Calculated properties

| Compound | Space group | Method | Volume [Å³/atom] |
|---|---|---|---|
| Co2CuAgAl4 | C222 | HSEsol | 12.6 |
| Ga6PAs5 | Cm | SevenNet-0 (machine-learned potential) | 23.2 |
| In3AlNP3 | Cm | PET-OMAD-S (machine-learned potential) | 21.5 |
| Sr8Cd2In2Sn3Si | Fmm2 | r2SCAN meta-GGA | 34.7 |